Computed values

At the r2SCAN level, Fe5Ge3 [Cmcm, orthorhombic] shows a dNN(Fe–Ge) of 2.38 Å and a shortest Fe–Fe bond length of 2.40 Å. At the r2SCAN level, Sc3Zr3FeBi2 [P-62m, hexagonal] shows a dNN(Sc–Fe) of 2.67 Å, a dNN(Zr–Fe) of 3.00 Å and a dNN(Sc–Bi) of 3.03 Å. According to r2SCAN, SrLa2Ru [P-3m1] has a dNN(La–Ru) of 2.84 Å and a shortest Sr–Sr bond length of 4.23 Å. According to r2SCAN, SrPd2GeSi [I4mm, tetragonal] has a dNN(Pd–Si) of 2.46 Å, a dNN(Pd–Ge) of 2.55 Å and a dNN(Sr–Pd) of 3.30 Å. At the r2SCAN level, RbBiIF3 [C2/m] shows a dNN(Bi–F) of 2.08 Å, a dNN(Rb–F) of 2.77 Å and a dNN(I–F) of 3.50 Å. At the r²SCAN+U level, LiCr2TaO6 [R3, rhombohedral] shows a dNN(Ta–O) of 1.92 Å, a dNN(Cr–O) of 1.96 Å and a dNN(Li–O) of 2.01 Å. At the r²SCAN+rVV10 level, Rb7AuO2I2 [Imm2, orthorhombic] shows a dNN(Rb–O) of 2.53 Å, a dNN(Rb–Au) of 3.48 Å and a dNN(Rb–I) of 3.58 Å. At the r2SCAN level, Ba2Pd5As3 [Ibam] shows a dNN(Pd–As) of 2.49 Å and a dNN(Ba–Pd) of 3.29 Å.